## the reaction RhCp(CO)2* → Rh(cyclo[CCHCHCHCH])(CO)2* + H* on Rh(211) precovered with 7.9 O per nm², 1.78 nm² cell
optB88-vdW//rev-vdW-DF2 results
remark: the same calculation in rev-vdW-DF2 missed its lab check on clean surfaces' barriers; the layer rearranges into a higher form than its reference, and a lower one may exist; the clean surface was searched harder than the layer
energy of the transition state less that on the clean surface, both relative to the gas: 2.84 eV

## diffusion of the Si vacancy along the coincidence interface of Si-terminated CoSi2(111) with N-terminated wurtzite AlN(000-1), coincidence-site match of 9:13 surface cells, θ = 13.9°, AlN strain 0.7%, 0.7%
PBEsol results
remark: the same calculation in r2SCAN missed its lab check; an idealized interface
migration barrier (along [-101]): 1.73 eV
migration barrier (along [1-21]): 1.73 eV
migration barrier in the easiest direction minus the bulk's: 0.00 eV
migration barrier in the easiest direction minus the bulk's, plus the segregation energy: -1.76 eV

## Ruddlesden-Popper-type Sr4Ti3O10 with zirconium substituting for 2 of the titanium atoms in 2 formula units, minimum-energy configuration among those examined, no residual stress, sp. gr. P21/c
r2SCAN+rVV10 results
remark: not checked against measurements; the Ruddlesden-Popper cell can't hold tilts that may lower it
largest displacement of O from its ideal site: 0.56 Å

## SiH3 adsorbate on CoSi2(111) (Si termination) precovered with diisopropyl-diazabutadiene at 0.7 nm⁻², 1.49 nm² cell, iPr-dad: 1,4-diisopropyl-1,4-diazabutadiene
optB88-vdW//rev-vdW-DF2 results
remark: the same calculation in rev-vdW-DF2 missed its lab check on clean surfaces; the clean surface's cell may differ in width
change in adsorption energy from the clean surface (positive if weaker): -0.10 eV

## alpha-aluminum oxide, Mo(Al) defect, M_tot = 0 μ_B at q = -3, M_tot = 1 μ_B at q = -4, metastable state at q = -3
HSE06 results
remark: a lower electronic state was found; an unsure charge correction
mass-weighted displacement ΔQ between the charge states (-3/-4): 1.15 amu^½ Å
largest displacement of an atom between the charge states (-3/-4): 0.09 Å

## cubic scandia, Br(O) defect
r2SCAN with HSE06 band edges results
remark: a further charge may be stable; the carriers may be the host's own; a charge may not be stable; this method missed its lab check
highest stable charge: 5 e

## wurtzite GaN in P63mc, Mg on Ga's site next to P on N's site, charge 0, spin 1/2, about C3v symmetry, nucleus: Mg with 3 N at 1.99 Å and 1 P at 2.49 Å, part of the defect, 2.49 Å from the atom with the most spin
HSE06 results
remark: the isotropic part lacks core polarization
principal ²⁵Mg hyperfine value (smallest in size): 3.03 MHz
principal ²⁵Mg hyperfine value (middle in size): 8.29 MHz
principal ²⁵Mg hyperfine value (largest in size): 8.29 MHz

## 3R-molybdenum disulphide in No. 160, Pb(Mo) defect
HSE06 results
remark: spin-orbit coupling matters here, and is left out
transition level above valence band (0/-1): 0.27 eV
transition level below conduction band (0/-1): 1.02 eV
transition level above valence band (-1/-2): 0.72 eV
transition level below conduction band (-1/-2): 0.57 eV

## hexagonal La2O3 in P-3m1, vanadium (V, which isn't a vacancy) on La's site, net spin 1 μB at charge +1 and 2 μB at charge 0
r2SCAN + one-dimensional multiphonon theory with HSE06 coupling results
remark: from an extrapolated curve; other routes probably dominate; depends on where the coupling is taken; such values missed their lab check badly, and real capture can be far faster
direct multiphonon capture cross-section at 300 K (electron capture at charge +1): 1.8e-14 cm²

## HfO2:Sr (Pca2₁, 6.25% cation-site substitution, 3.12% of O sites vacant for charge balance), 0% biaxial strain relative to the polar phase's (111) plane, lowest-energy orientation for this phase, one Hf30Sr2O62 SQS cell
r2SCAN+rVV10 results
remark: not checked against measurements
shortest edge of the pseudocubic cell: 5.022 Å
middle edge of the pseudocubic cell: 5.095 Å
longest edge of the pseudocubic cell: 5.257 Å

## the reaction Ni(CO)4* → Ni(CO)3* + CO* on Si-terminated NiSi2(111) precovered with 5.2 I per nm², 1.15 nm² cell
RPBE//rev-vdW-DF2 results
remark: only an estimate, as no saddle converged
energy of the transition state relative to the gas-phase reactant: 2.60 eV

## amorphous phase of In-Ga-Zn-O with 1:2:1 cation stoichiometry, Ga atom (bonded to 4 O; 3.77 Å from the defect) at an O vacancy holding one H (charge -1; as H on metal; the missing O was bonded to 2 In and 1 Ga; nearest metals Zn at 1.6 Å, Ga at 1.7 Å, In at 2.3 Å, In at 2.5 Å and In at 3.7 Å)
LAK on r2SCAN geometries results
remark: such values missed their lab check; a learned potential made the glass; metals trap two of the electrons, and in HSE06 such forms are almost never as stable as charge +1
quadrupole coupling C_Q of ⁷¹Ga: -14.3 MHz

## trinickel silicide (Ni3Si) in No. 221, yttrium diffusion by exchange with a vacancy, occupying the Ni lattice site, associated with a missing Ni atom
RPBE on r2SCAN geometries results
remark: the same calculation in r2SCAN missed its lab check
activation energy of diffusion at a fixed vacancy concentration: 0.51 eV

## the gas-phase silylation RuF5 + SiH2Cl2 → Ru(SiHCl2)F4 + HF
ωB97M-V//ωB97X-D3(BJ) results
remark: not checked against measurements; a species has a lower, rearranged form
reaction enthalpy at 298 K: -177.6 kJ/mol
Gibbs energy of reaction at 100 °C and 1 bar: -173.9 kJ/mol
Gibbs energy of reaction at 200 °C and 1 bar: -171.9 kJ/mol
Gibbs energy of reaction at 300 °C and 1 bar: -170.0 kJ/mol
Gibbs energy of reaction at 400 °C and 1 bar: -167.9 kJ/mol

## amorphous phase of In-Ga-Zn-O with 2:1:3 cation stoichiometry, Zn atom (bonded to 4 O at 1.88 to 2.03 Å), undefected host, quenched structure no. 6
HSE06 on r2SCAN geometries results
remark: such values missed their lab check; a learned potential made the glass
quadrupole coupling C_Q of ⁶⁷Zn: 22.1 MHz

## amorphous phase of In-Ga-Zn-O with 2:1:1 cation stoichiometry, Zn atom (bonded to 4 O at 1.94 to 2.11 Å), undefected host, quenched structure no. 8
HSE06 on r2SCAN geometries results
remark: such values missed their lab check; a learned potential made the glass
quadrupole coupling C_Q of ⁶⁷Zn: 21.9 MHz

## W in Im-3m, Mo migration by the vacancy mechanism, path: the lowest for long-range travel, on W's site, paired with a vacancy of W
r2SCAN results
remark: a rival form or path lies close; the same calculation in PBEsol missed its lab check
lowest principal value of the saddle's elastic dipole less the ground state's orientation average (positive if it expands the crystal): -4.5 eV
middle principal value of the saddle's elastic dipole less the ground state's orientation average (positive if it expands the crystal): 4.6 eV
highest principal value of the saddle's elastic dipole less the ground state's orientation average (positive if it expands the crystal): 4.7 eV

## amorphous phase of In-Ga-Zn-O with 2:1:2 cation stoichiometry, In atom (bonded to 5 O; 3.53 Å from the defect) at interstitial H (charge +1; as a hydroxyl; nearest metals Zn at 2.3 Å, Ga at 2.5 Å, Zn at 2.5 Å, In at 2.7 Å and Ga at 2.9 Å)
r2SCAN results
remark: such values missed their lab check, which had only other elements; a learned potential made the glass
quadrupole coupling C_Q of ¹¹⁵In: 226 MHz
field-gradient asymmetry η: 0.20

## m-hafnia, N(O)-Va(O) associate, at O sites with 3 Hf neighbors (average 2.08 Å) and 3 Hf neighbors (average 2.08 Å), spin moment 1 μB in the +2 charge state and 0 μB in the +1 charge state, with the +1 charge state in a metastable structure
HSE06 results
remark: one charge is never the lowest (negative U); the host also self-traps holes; such barriers missed their lab check, and real ones can be far lower
classical capture barrier from the configuration-coordinate curves (hole capture at charge +1): 0.11 eV
Marcus capture barrier (hole capture at charge +1): 0.09 eV

## amorphous In-Zn mixed oxide with a molar In-to-Zn ratio of 5:1, O atom (neighbours In at 2.08 Å (which has 5 O), In at 2.14 Å (5 O), In at 2.20 Å (6 O), Zn at 2.28 Å (5 O); 3.66 Å from the defect) at an O vacancy holding two H (charge 0; as two H on metals; the missing O was bonded to 3 In; nearest metals In at 1.8 Å, In at 2.2 Å, In at 2.3 Å, In at 3.1 Å and In at 3.3 Å)
LAK on r2SCAN geometries results
remark: such values missed their lab check; a learned potential made the glass; includes a lasting rearrangement of the glass
quadrupole coupling C_Q of ¹⁷O: 3.30 MHz
field-gradient asymmetry η: 0.42

## diamond cubic Si in Fd-3m, interstitial Al, charge +1
PBEsol (partly with r2SCAN force constants) + T-matrix results
remark: not checked against measurements; from a small supercell, whose images affect the defect strongly
lowest resonant phonon-scattering frequency (sharp or broad, from the scattering phase shifts): 6.8 THz

## substrate-free ZrO2 film 12 cation layers thick, cut parallel to the (011) plane of the non-polar Pbcn crystal, indexed with a = 5.0 Å, b = 5.6 Å, c = 5.2 Å, no adsorbates
r2SCAN+rVV10 results
remark: this method missed its lab check; the Pbcn crystal isn't quite a minimum; it may have no barrier to the lower form; only metastable
change from the bulk in the spacing between cation layers 1 and 2 (counted from the surface, mean of both faces): -5.7 %
change from the bulk in the spacing between cation layers 2 and 3 (counted from the surface, mean of both faces): -2.7 %
change from the bulk in the spacing between cation layers 3 and 4 (counted from the surface, mean of both faces): 3.7 %
change from the bulk in the spacing between cation layers 4 and 5 (counted from the surface, mean of both faces): -0.6 %
change from the bulk in the spacing between cation layers 5 and 6 (counted from the surface, mean of both faces): -0.9 %
change from the bulk in the spacing between cation layers 6 and 7 (counted from the surface, mean of both faces): 1.3 %

## (0001) face of beta-Si3N4 bearing 6.0 OH and 6.0 NH species per square nanometre, C atom (bonded to 3 H and C; one of 2 alike) of intact adsorbed AlMe2(OiPr), θ = 0.67 nm⁻²
HSE06 ΔSCF on r2SCAN+rVV10 geometries results
remark: not checked against measurements; the surface is metastable, as it has a lower form
core-level C 1s binding-energy shift (relative to C bonded to 3 H and C in gaseous AlMe2(OiPr)): -0.32 eV

## tetragonal germania, N(O) defect, M_tot = 0 μ_B at q = +5, M_tot = 1 μ_B at q = +4, metastable state at q = +4
HISS results
remark: it has rearranged away from the named sites; the same atoms are lower as another defect; an unsure charge correction; this method missed its lab check
transition level above valence band (+5/+4): 3.28 eV
transition level below conduction band (+5/+4): 1.76 eV

## Si0.5Ge0.5(100)-(2×1):H (one H per dimer atom), etch step (*Si)GeF3 + HF(g) + H2O(g) → *SiH + GeF4(g) + H2O(g) (HF breaking the last Ge-Si back bond, with H2O as the proton's relay; once the site has reacted with 2 HF), reaction site: Ge, initial bonds to F: 1.73, 1.75 and 1.75 Å, to Si: 2.39 Å, bond broken: 2.39 Å, cell area: 1.22 nm²
r2SCAN+rVV10 results
remark: its k-points omit Γ, so the gap may be too wide; one random arrangement of the alloy
highest occupied level of the slab (before the step, relative to vacuum): -5.65 eV
lowest unoccupied level of the slab (before the step, relative to vacuum): -3.84 eV

## SnF4(001), reaction Sn* + 4 F* + 3 CH3COOH(g) → Sn vacancy + SnF(CH3COO)3(g) + 3 HF(g) at a top Sn atom (originally bonded to 6 F), 1.65 nm² cell
rev-vdW-DF2//r2SCAN+rVV10 results
remark: r2SCAN+rVV10 missed its lab check on which materials etch
overall reaction energy per atom removed: 2.65 eV

## rutile titania in No. 136, Os(Ti) defect, charge +1, spin 3/2, about D2h symmetry, nucleus: O with 1 Os at 1.94 Å and 2 Ti at 2.00 to 2.01 Å, 1.94 Å from the atom with the most spin, mean of 4 alike
PBEsol on HSE06 geometries results
isotropic ¹⁷O hyperfine coupling a: -0.61 MHz
axial ¹⁷O hyperfine coupling b (A∥ = a + 2b): 4.01 MHz
quadrupole coupling eQVzz/h of ¹⁷O: -2.91 MHz
net spin on the atom (in its Voronoi cell): 0.161 electrons

## amorphous phase of In-Ga-Zn-O with 1:1:4 cation stoichiometry, O atom (bonded to 2 In and 2 Zn; 2.28 Å from the defect) at an O vacancy holding two H (charge 0; as two H on metals; the missing O was bonded to 1 In, 1 Ga and 2 Zn; nearest metals Ga at 1.8 Å, Zn at 2.1 Å, In at 2.4 Å, Zn at 2.6 Å and Ga at 3.3 Å)
r2SCAN results
remark: such values missed their lab check; a learned potential made the glass
quadrupole coupling C_Q of ¹⁷O: 2.36 MHz
field-gradient asymmetry η: 0.56

## MoSe2 (2H polytype, P63/mmc) containing 6.7×10²⁰ V atoms per cm³ on 4.17% of its Mo lattice sites, bulk layered structure, periodic neutral dopants, host r2SCAN+rVV10 lattice, Wyckoff site symmetry -6m2
r2SCAN+rVV10 results
remark: not checked against measurements
mean nearest-neighbor distance of V: 2.479 Å
displacement of V from the lattice site: 0.00 Å
mean nearest-neighbor distance of the replaced atom in the undoped host: 2.530 Å

## cubic diamond (carbon), Mg(C)-Mg(C) associate, ground-state configuration in each charge state
DD-r2SCAN results
lowest principal value of the elastic dipole (positive if it expands the crystal) (charge -2, Fermi level at the valence band top): 23.6 eV
middle principal value of the elastic dipole (positive if it expands the crystal) (charge -2, Fermi level at the valence band top): 66.5 eV
highest principal value of the elastic dipole (positive if it expands the crystal) (charge -2, Fermi level at the valence band top): 66.5 eV

## the reaction HBr* → Br* + H* on Al-terminated D023-ZrAl3(110)
rev-vdW-DF2 results
remark: not checked against measurements
reaction energy (each species adsorbed separately): -1.91 eV

## α-tantalum metal
PBEsol + Boltzmann transport results
phonon-limited resistivity at 295 K: 12.1 μΩ cm
phonon-limited resistivity at 373 K: 15.5 μΩ cm